Q: What does rev-vdW-DF2//r²SCAN+rVV10 give for adsorption structure of MoF$_{6}$ on bare, non-hydroxylated m-HfO$_{2}$(-111) (coverage 0.76 per nm², reacted: split into MoF5 (on Hf and O) and F (on Hf), 1 Mo-F bond opened) (remark: not checked against measurements; other products may be lower)?
A: The reactive adsorption energy from the gas (negative if exothermic) is -2.71 eV.